TiRb₂Si₆O₁₅ (space group Cc) was studied in r²SCAN, where its elastic stiffness C11 equals 118 GPa, its elastic stiffness C12 equals 2.9 GPa, its elastic stiffness C13 equals 25.8 GPa, its elastic stiffness C22 equals 85.6 GPa, its elastic stiffness C23 equals 6.9 GPa and its elastic stiffness C33 equals 108 GPa.
InLaGeS₄ (space group P2₁) was studied in r2SCAN+rVV10 and r2SCAN, where its elastic stiffness C44 equals 10.6 GPa, its elastic stiffness C55 equals 16.8 GPa, its elastic stiffness C66 equals 13.7 GPa, its elastic stiffness C15 equals -11.8 GPa, its elastic stiffness C25 equals 0.3 GPa and its elastic stiffness C35 equals 3.1 GPa.
Within r²SCAN, Ga4SnS7 (space group Pc) is found to have an elastic stiffness C46 of 0.2 GPa.
La₂BaS₄ (space group I4̄2d) was studied in r2SCAN+rVV10 and r2SCAN, where its elastic stiffness C11 equals 125 GPa, its elastic stiffness C12 equals 40.6 GPa, its elastic stiffness C13 equals 33.7 GPa, its elastic stiffness C33 equals 132 GPa, its elastic stiffness C44 equals 31.8 GPa and its elastic stiffness C66 equals 25.0 GPa.